## amorphous phase of In-Ga-Zn-O with 3:1:2 cation stoichiometry, In atom (bonded to 6 O; 3.31 Å from the defect) at interstitial H (charge -1; as H on metal; nearest metals Zn at 1.6 Å, In at 2.1 Å, Zn at 2.6 Å, Zn at 2.7 Å and Zn at 3.1 Å)
r2SCAN results
remark: such values missed their lab check, which had only other elements; a learned potential made the glass; usually not the lowest form at this charge
quadrupole coupling C_Q of ¹¹⁵In: -223 MHz
field-gradient asymmetry η: 0.69